Li2SbNbO6 (space group No. 148) was studied in PBEsol, where its bulk modulus B equals 148 GPa.
ordered Ga0.2Al0.8P0.2As0.8 (space group No. 160) (+2% (0001) biaxial strain, out-of-plane dimension fixed) was studied in PET-OMat-S+D3(BJ) (machine-learned potential), where its E_strained − E_unstrained equals 9.883 meV per atom and its mean biaxial stress (tension positive) equals 3.395 GPa.
MgCd2S2Se (space group No. 44) was studied in TASK, where its reciprocal of the direction-averaged inverse hole effective mass equals 0.545 m_e.
Within PBEsol, NaRb5Se3 (space group No. 189) is found to have a CBM effective mass of 0.25 m_e.